| Compound | Space group | Case | Method | Remark | Formation enthalpy [eV per atom] |
|---|---|---|---|---|---|
| Ga4TeSe2S | P3m1 | P3m1 order with 25% unlike pairs | SevenNet-0+D3(BJ) (machine-learned potential) | - | -0.52 |
| NbSiC2 | P3m1, #156 | - | DFT-r2SCAN | - | -0.07 |
| Mg2Hg3S4Se | R3m | - | optB86b-vdW | - | -0.68 |
| Sn3Ge2Si | Cm | - | vdW-DF-cx | doubtful: it includes the strain energy of another functional's geometry | 0.08 |